Calculated properties

formula; symmetry; theory; magnetic moment per atom [μB per atom]
monoclinic WReTe2; Pm, No. 6; LDA; 0.00